gas-phase reaction BH2(OiPr) → BH3 + Me2CO by ωB97M(2)//PBE0-D3(BJ) (remark: not checked against measurements; the saddle lies below the separated products) -> activation enthalpy at 298 K (one step) 187.6 kJ/mol
gas-phase reaction AlH2(N(CH3)2) → AlH3 + CH3NCH2 by r²SCAN-D4//PBE0-D3(BJ) (remark: the same calculation in ωB97M-V missed its lab check on main-group barriers; the saddle lies below the separated products) -> activation enthalpy at 298 K (one step) 143.7 kJ/mol